Computed values

DFT-PBEsol run on NaLaS2 [R-3m] finished: bulk modulus B = 42 GPa
MACE-MPA-0 (machine-learned potential) run on TiCuAl [No. 107] finished: bulk modulus B = 128 GPa
DFT-PBEsol run on ordered Sc0.5In0.5N [No. 156], ε_biax = +2.4% in the (0001) plane finished: bulk modulus B = 103 GPa
PET-MAD-S 1.6 (machine-learned potential) run on WMoCSi [No. 156] finished: bulk modulus B = 260 GPa
GFN1-xTB (tight binding) run on Al2GaP2As [No. 119] finished: bulk modulus B = 68 GPa
DFT-PBEsol run on ilmenite-type cadmium metastannate finished: bulk modulus B = 144 GPa; vs experiment: CdSnO3 (phase not stated): bulk modulus = 185 GPa
PET-OMAD-S (machine-learned potential) run on ordered Hf0.25Ti0.75B2 [No. 191] finished: bulk modulus B = 224 GPa
DFT-PBEsol run on hcp magnesium [No. 194] finished: bulk modulus B = 38 GPa; vs experiment: bulk modulus = 35.4 GPa (300 K)